First-principles data

L10 NiPt in P4/mmm, tetragonal / revPBE (remark: doubtful: it includes the strain energy of another functional's geometry) / energy per atom referenced to the CuPt-type structure: -35.74 meV atom⁻¹
Cu1 Ni1 in P-6m2, hexagonal / PET-OMat-S (machine-learned potential) / energy per atom referenced to the CuPt-type structure: 16.15 meV atom⁻¹
B2 NiAl / LDA (remark: doubtful: it includes the strain energy of another functional's geometry) / energy per atom referenced to the CuPt-type structure: -269.0 meV atom⁻¹
Mg1 Ti1 in P4/mmm, tetragonal / r2SCAN+rVV10 (remark: doubtful: it includes the strain energy of another functional's geometry) / energy per atom referenced to the CuPt-type structure: -42.97 meV atom⁻¹
Co1 Rh1 in P-6m2, hexagonal / r²SCAN (remark: doubtful: it includes the strain energy of another functional's geometry) / energy per atom referenced to the CuPt-type structure: -22.25 meV atom⁻¹
Fe1 Ni1 in Pm-3m, cubic / rSCAN (remark: doubtful: it includes the strain energy of another functional's geometry) / energy per atom referenced to the CuPt-type structure: 41.34 meV atom⁻¹
TiIn in P-6m2 / GGA-PBEsol (remark: doubtful: it includes the strain energy of another functional's geometry) / energy per atom referenced to the CuPt-type structure: -15.27 meV atom⁻¹
Rh1 Ru1 in Pm-3m, cubic / MACE-MPA-0 (machine-learned potential) / energy per atom referenced to the CuPt-type structure: 434.3 meV atom⁻¹
CsCl-type TiAl / GGA-PBEsol (remark: doubtful: it includes the strain energy of another functional's geometry) / energy per atom referenced to the CuPt-type structure: -82.95 meV atom⁻¹
ordered Hf0.5Zr0.5 in P-6m2, hexagonal / PET-OMat-S (machine-learned potential) / energy per atom referenced to the CuPt-type structure: -57.27 meV atom⁻¹
Hf1 Nb1 in Pm-3m, cubic / PET-OMat-S (machine-learned potential) / energy per atom referenced to the CuPt-type structure: -80.66 meV atom⁻¹
Cu1 W1 in Pm-3m, cubic / MACE-MPA-0 (machine-learned potential) / energy per atom referenced to the CuPt-type structure: 147.5 meV atom⁻¹